Simulation summary

crystal; symmetry; case; method; remark; result; expt.
trigonal MgZn2O3 (magnesium zinc oxide); No. 156; -; PBEsol; -; "unit-cell edge length a 3.254 Å; c lattice constant 15.52 Å"; -
Al2O3; R3m; (11-20) surface, 9.0 Å film; rigid-ion Morse (force field); -; surface energy σ 2.47 J/m2; Al2O3 (phase not stated): mean surface energy 0.905 J/m² (polycrystal)
tetragonal ordered Hf0.5Zr0.5O2(110); No. 88; film 3.6 angstroms in thickness; LDA; -; electron affinity χ 2.78 eV; -
6H-ZnS; P63mc; (10-10) surface, 4.4 Å film; HSE06@PBE; -; calculated minimum direct band gap 1.746 eV; bulk ZnS (6H, P63mc): band gap 3.84 eV
WSiGe; Pmmn; As substituting for Ge, 1 in 8; PET-OMAD-S (machine-learned potential); -; energy of substitution 0.28 eV; -
cubic TaScSrBaO6; No. 216; -; PW91; doubtful; orientationally averaged effective hole mass (harmonic average) 1.325 m_0; -
ordered GeTe0.625Se0.375; -; two-dimensional (2D) nanosheet; revPBE; doubtful: it includes the strain energy of another functional's geometry; heat of formation -0.11 eV per atom; -
wurtzite zinc oxide(10-10); No. 186; film 11.4 angstroms in thickness; PBE0@PBE; -; calculated minimum direct band gap 3.228 eV; bulk ZnO (wurtzite, P63mc): band gap 3.37 eV
BP; -; (110) film, about 8 Å thick, with As for the outermost P; PBE+D3; -; electron affinity χ 4.81 eV; -
rhombohedral AlGaNP(11-20); No. 160; film 7.1 angstroms in thickness; PBE; -; surface energy σ 0.50 J/m2; -
tetragonal Ag3Al4 intermetallic; No. 139; Cd on the Al site (next to 4 Ag and 8 Al), site fraction 1/20; PBEsol; -; energy of substitution 0.35 eV; -
PtS; P42/mmc; -; r2SCAN; -; "unit-cell edge length a 3.496 Å; c lattice constant 6.111 Å; volumetric mass density 10.10 g/cm3; mean nearest-neighbour (NN) spacing 2.322 Å; mean bond length at the Pt site for 4-fold coordination 2.322 Å"; a = 3.47, c = 6.1 Å (cooperite), density 10.04 g/cm³ (300 K)
zinc-blende SiGe; F-43m; (110) surface, 5.9 Å film, hydrogen-capped; optB88-vdW; -; valence band maximum below the vacuum level 4.84 eV; -
tetragonal Al3As2Sb; No. 119; neutral interstitial Al, 30-site supercell, all Δμ = 0 relative to the elemental phases; PBE; doubtful: it includes the strain energy of another functional's geometry; ΔEf 2.58 eV; -
cubic ordered Si0.375Ge0.625; No. 215; -; LAK; -; volume per atom 22.6 Å^3/atom; -
trigonal tellurium; No. 152; -; r2SCAN; -; "calculated maximum gap around the Fermi energy 0.226 eV; calculated electronic gap between occupied and empty levels 0.226 eV"; band gap 0.33 eV (hexagonal)